{"formula": "KInNb2B4O12", "sg": "Pc", "xc": "r2SCAN meta-GGA", "magnetic moment [μB per atom]": 0.00}
{"formula": "GaVO4", "sg": "Cmcm", "xc": "HSE06 hybrid DFT", "magnetic moment [μB per atom]": 0.00}